{"compound": "UFe2Si2", "space_group": "#139", "method": "DFT (PBEsol)", "density of states within about 0.2 eV of the Fermi level [states/eV per atom]": 0.800, "spin polarisation near the Fermi level [%]": -9.44, "largest spin moment on one atom [μB]": 0.418}
{"compound": "YScAuAg", "space_group": "#99", "method": "TM", "remark": "doubtful: it includes the strain energy of another functional's geometry", "energy of formation [eV per atom]": -0.49}
{"compound": "Zn2Cr3GaSe8", "space_group": "#166", "system": "neutral vacant zinc site, 28-atom cell, from the pure elements", "method": "r²SCAN+rVV10", "remark": "not the ground state; doubtful: it includes the strain energy of another functional's geometry", "defect formation energy [eV]": 2.65}
{"compound": "rutile germanium dioxide", "system": "boron-on-germanium substitution, 6.25% B", "method": "r²SCAN+D3(BJ)", "net spin moment of the cell [μB]": 0.995, "largest spin moment on one atom [μB]": 0.237}
{"compound": "BaIr2Ga9", "space_group": "#191", "system": "neutral vacant iridium site, 24-atom cell", "method": "r2SCAN meta-GGA", "density of states within about 0.4 eV of the Fermi level [states/eV per atom]": 0.304}
{"compound": "ScAgTe2", "space_group": "#164", "method": "r2SCAN meta-GGA", "shear modulus (Hill average) [GPa]": 20.43, "Young's modulus (Hill average) [GPa]": 54.65, "elastic constant C11 [GPa]": 89.12, "elastic constant C12 [GPa]": 40.39, "elastic constant C13 [GPa]": 40.45, "elastic constant C33 [GPa]": 84.63}
{"compound": "MgPd3In3", "space_group": "#166", "system": "lead-on-indium substitution, 1 in 12", "method": "r²SCAN+SOC", "density of states within about 0.4 eV of the Fermi level [states/eV per atom]": 0.391}
{"compound": "gray arsenic", "system": "2D sheet, 1 layer", "method": "HSE06+D3(BJ)", "electron affinity [eV]": 3.54}
{"compound": "KLiCu2Cl4 (001) surface", "space_group": "#23", "system": "16.0 Å film", "method": "r2SCAN meta-GGA", "electron affinity [eV]": 2.71}
{"compound": "Cs2Rb2OAt2 (100) surface", "space_group": "#139", "system": "8.5 Å film", "method": "HSE06 hybrid DFT", "computed smallest direct gap [eV]": 1.539}
{"compound": "BaLaTe2", "space_group": "#123", "method": "r2SCAN meta-GGA", "lattice constant a [Å]": 4.769, "lattice constant c [Å]": 6.737}
{"compound": "Ta3Zn2N", "space_group": "P4132", "system": "Se substituting for N, 1 in 4", "method": "DFT (PBEsol)", "computed gap between filled and empty levels [eV]": 0.000}
{"compound": "CaIr2B2", "system": "(010) slab, about 9 Å thick, with Sr for the outermost Ca", "method": "DFT (PBEsol)", "work function [eV]": 4.02}
{"compound": "InGa3Al4Se8", "space_group": "#156", "system": "neutral gallium-on-selenium antisite defect (site 5 of 8), 48-atom cell, from the pure elements", "method": "HSE06+D3(BJ)", "remark": "doubtful: it includes the strain energy of another functional's geometry", "defect formation energy [eV]": 3.45}
{"compound": "FeIr4Rh3 (010) surface", "space_group": "#12", "system": "6.7 Å film", "method": "r2SCAN meta-GGA", "work function [eV]": 4.62}
{"compound": "Ag3GaBi3S8", "space_group": "#166", "system": "neutral oxygen interstitial defect, 30-atom cell, from the pure elements", "method": "DFT-LDA", "remark": "doubtful: it includes the strain energy of another functional's geometry", "defect formation energy [eV]": -1.22}
{"compound": "Cs2NiPo2 (100) surface", "space_group": "#71", "system": "7.9 Å film", "method": "HISS", "computed band gap [eV]": 0.59}
{"compound": "LaGaSe2", "space_group": "Pmn21", "system": "neutral La vacancy, 32-atom cell", "method": "HSE06 hybrid DFT", "computed widest gap near the Fermi level [eV]": 1.060, "computed gap between filled and empty levels [eV]": 0.000}
{"compound": "SrTe2 (100) surface", "space_group": "#140", "system": "3.5 Å film", "method": "PBEsol+D3", "ionization potential [eV]": 4.44}
{"compound": "γ-titanium aluminide", "space_group": "#123", "method": "DFT (PBEsol)", "density of states within about 0.4 eV of the Fermi level [states/eV per atom]": 0.894}
{"compound": "NbW3MoC5", "space_group": "#156", "system": "neutral vacant molybdenum site, 40-atom cell, from the pure elements", "method": "optB86b-vdW", "remark": "doubtful: it includes the strain energy of another functional's geometry", "defect formation energy [eV]": 6.15}
{"compound": "HfSnSe4", "space_group": "#164", "system": "bromine-on-selenium substitution (next to 3 Sn), 1 in 16", "method": "DFT-LDA", "computed gap between filled and empty levels [eV]": 0.000}
{"compound": "Cd3Hg5Te8", "space_group": "#8", "method": "HISS", "computed widest gap near the Fermi level [eV]": 0.745, "computed gap between filled and empty levels [eV]": 0.745}
{"compound": "TaMnFeSn (110) surface", "space_group": "#216", "system": "8.6 Å film", "method": "r²SCAN+rVV10", "net moment [μB per atom]": 1.23}